Calculations on a free-standing (010) film of 6 cation layers cut from polar orthorhombic (Pca21) ZrO2 (polar axis c, with 2 HCl taken up on each face per 27 Å² cell) with r2SCAN on r2SCAN+rVV10 geometries (remark: not checked against measurements; sensitive to the arrangement of H) yield a size of the vacuum-level shift from one face to the other of 0.00 eV.

Calculations on an unsupported 6-cation-layer HfO2 (100) slab cleaved from the antipolar Pbca phase (indexing cell 10.0 Å × 5.2 Å × 5.0 Å, HCl uptake of 1 per 26 Å² per side) with HSE06 on r2SCAN+rVV10 geometries (remark: not checked against measurements; sensitive to the arrangement of H) yield a size of the vacuum-level shift from one face to the other of 0.00 eV and an ionization energy shift with respect to the bare film (referenced to the bulk band edge, average of both faces) of 0.72 eV.

Calculations on a free-standing Hf0.5Zr0.5O2 slab (parent phase: tetragonal P42/nmc, orientation: (110), cation layers: 6) (indexed with a = 3.6 Å, b = 3.6 Å, c = 5.2 Å, alternating Hf/Zr layers, coverage of 1 HF per 26 Å² surface cell on each side) with HSE06 on r2SCAN+rVV10 geometries (remark: not checked against measurements; it may have no barrier to the lower form; sensitive to the arrangement of H; only metastable) yield a size of the vacuum-level shift from one face to the other of 0.01 eV and an ionization energy shift with respect to the bare film (referenced to the bulk band edge, average of both faces) of -0.01 eV.